First-principles data

Ca2PbSnTe4 in P4/mmm | r2SCAN+rVV10 | ρ_calc 5.83 g/cm^3 | decomposition energy ΔEd (compound minus competing phases) 9 meV atom⁻¹ | energy of cohesion 3.77 eV atom⁻¹
CsCl-type CaPd | DFT-r2SCAN | ρ_calc 5.65 g/cm^3 | decomposition energy ΔEd (compound minus competing phases) 11 meV atom⁻¹ | energy of cohesion 3.75 eV atom⁻¹ | electronic density of states at the Fermi level N(EF) 0.33 per eV per atom
Al1 Cu1 S1 Se1 in Cc, no. 9 | DFT-r2SCAN | ρ_calc 4.20 g/cm^3 | decomposition energy ΔEd (compound minus competing phases) 5 meV atom⁻¹ | energy of cohesion 4.10 eV atom⁻¹
Al1 Cu6 Li3 in P2_1/m, no. 11 | DFT-PBEsol | ρ_calc 5.84 g/cm^3 | decomposition energy ΔEd (compound minus competing phases) 45 meV atom⁻¹ | electronic density of states at the Fermi level N(EF) 0.28 per eV per atom
CaPtSi in P21/c | DFT-r2SCAN | ρ_calc 7.33 g/cm^3 | decomposition energy ΔEd (compound minus competing phases) 23 meV atom⁻¹ | energy of cohesion 5.19 eV atom⁻¹ | electronic density of states at the Fermi level N(EF) 0.21 per eV per atom
BaCu2SnSe4 in Ama2 | DFT-r2SCAN | ρ_calc 5.43 g/cm^3 | decomposition energy ΔEd (compound minus competing phases) -1 meV atom⁻¹ | energy of cohesion 3.78 eV atom⁻¹; vs measured: density = 5.501 g/cm³ (orthorhombic, X-ray density)
Tm2TiO5 in Pnma | DFT-r2SCAN | ρ_calc 7.55 g/cm^3 | decomposition energy ΔEd (compound minus competing phases) -11 meV atom⁻¹
chalcopyrite AgInTe2 | DFT-r2SCAN | ρ_calc 5.82 g/cm^3 | decomposition energy ΔEd (compound minus competing phases) -37 meV atom⁻¹ | energy of cohesion 2.83 eV atom⁻¹; vs measured: density = 6.12 g/cm³ (chalcopyrite, X-ray), cohesive energy = 2.68 eV per atom (mass spectrometry)
Al2 Ba1 O8 Si2 in C2/c, no. 15 | DFT-r2SCAN | ρ_calc 3.37 g/cm^3 | decomposition energy ΔEd (compound minus competing phases) -50 meV atom⁻¹ | energy of cohesion 6.45 eV atom⁻¹; vs measured: density = 3.3 g/cm³ (celsian)
Cu2 Si2 Sm1 in I4/mmm, no. 139 | DFT-r2SCAN | ρ_calc 6.92 g/cm^3 | decomposition energy ΔEd (compound minus competing phases) -88 meV atom⁻¹ | electronic density of states at the Fermi level N(EF) 0.24 per eV per atom
MnSb7As24Te48 in Cm | r2SCAN+rVV10 | ρ_calc 5.92 g/cm^3 | decomposition energy ΔEd (compound minus competing phases) 27 meV atom⁻¹ | energy of cohesion 2.73 eV atom⁻¹ | electronic density of states at the Fermi level N(EF) 0.16 per eV per atom
NdPtGa3 in I-4m2 | r2SCAN+rVV10 | ρ_calc 9.74 g/cm^3 | decomposition energy ΔEd (compound minus competing phases) 76 meV atom⁻¹ | electronic density of states at the Fermi level N(EF) 0.38 per eV per atom
B1 Li1 O5 U1 in P2_1/c, no. 14 | r2SCAN+rVV10 | ρ_calc 5.61 g/cm^3 | decomposition energy ΔEd (compound minus competing phases) -12 meV atom⁻¹ | energy of cohesion 6.46 eV atom⁻¹
Mg1 Mn6 Sn6 in P6/mmm, no. 191 | DFT-r2SCAN | ρ_calc 7.14 g/cm^3 | decomposition energy ΔEd (compound minus competing phases) 25 meV atom⁻¹ | energy of cohesion 3.18 eV atom⁻¹ | electronic density of states at the Fermi level N(EF) 0.41 per eV per atom
La1 N3 O3 Sr1 Ta2 in Pc, no. 7 | DFT-r2SCAN | ρ_calc 8.51 g/cm^3 | decomposition energy ΔEd (compound minus competing phases) 0 meV atom⁻¹ | energy of cohesion 6.92 eV atom⁻¹
In4 Te3 in Pnnm, no. 58 | r2SCAN+rVV10 | ρ_calc 6.22 g/cm^3 | decomposition energy ΔEd (compound minus competing phases) -1 meV atom⁻¹ | energy of cohesion 2.96 eV atom⁻¹
V4O9 in Pnma | r2SCAN+U | ρ_calc 3.82 g/cm^3 | decomposition energy ΔEd (compound minus competing phases) 9 meV atom⁻¹ | electronic density of states at the Fermi level N(EF) 0.10 per eV per atom; vs measured: density = 3.77 g/cm³ (orthorhombic, X-ray density)
Fe1 Sc2 in I4/mmm, no. 139 | DFT-r2SCAN | ρ_calc 4.34 g/cm^3 | decomposition energy ΔEd (compound minus competing phases) 110 meV atom⁻¹ | energy of cohesion 4.21 eV atom⁻¹ | electronic density of states at the Fermi level N(EF) 0.28 per eV per atom
Cr1 F6 In3 in Pmn2_1, no. 31 | r2SCAN+U | ρ_calc 4.63 g/cm^3 | decomposition energy ΔEd (compound minus competing phases) 21 meV atom⁻¹
N4 Sc1 Zr3 in Pm-3m, no. 221 | r2SCAN+rVV10 | ρ_calc 6.59 g/cm^3 | decomposition energy ΔEd (compound minus competing phases) 5 meV atom⁻¹ | energy of cohesion 7.27 eV atom⁻¹ | electronic density of states at the Fermi level N(EF) 0.28 per eV per atom
Ga1 Pd1 Tm1 in Pnma, no. 62 | DFT-r2SCAN | ρ_calc 10.15 g/cm^3 | decomposition energy ΔEd (compound minus competing phases) -41 meV atom⁻¹ | electronic density of states at the Fermi level N(EF) 0.51 per eV per atom
Ir3 Zn1 in R-3m, no. 166 | DFT-r2SCAN | ρ_calc 18.99 g/cm^3 | decomposition energy ΔEd (compound minus competing phases) 54 meV atom⁻¹ | energy of cohesion 5.78 eV atom⁻¹ | electronic density of states at the Fermi level N(EF) 0.87 per eV per atom
As1 Ni1 O3 in R-3, no. 148 | r2SCAN+U | ρ_calc 5.28 g/cm^3 | decomposition energy ΔEd (compound minus competing phases) 350 meV atom⁻¹
Ir1 La1 Zr1 in P4/nmm, no. 129 | DFT-r2SCAN | ρ_calc 9.40 g/cm^3 | decomposition energy ΔEd (compound minus competing phases) -31 meV atom⁻¹ | energy of cohesion 6.34 eV atom⁻¹ | electronic density of states at the Fermi level N(EF) 1.10 per eV per atom